* BaZrN2, (100) film, about 10 Å thick, with Sr for the outermost Ba: vdW-DF3-opt1 ionization potential 3.13 eV
* CdS (R3m, #160), (112̄0)-oriented surface, d_slab = 10.3 Å: DFT-LDA ionization potential 6.19 eV [experiment: CdS (phase not stated): ionisation energy = 7.26 eV (photothreshold)]
* Mg₂CuAs₂O₈ (P1̄, #2), (001)-oriented surface, d_slab = 18.6 Å: r2SCAN meta-GGA ionization potential 7.51 eV
* LiBiF₄ (I4₁/a, #88), (101)-oriented surface, d_slab = 4.8 Å: r2SCAN+D4 ionization potential 7.41 eV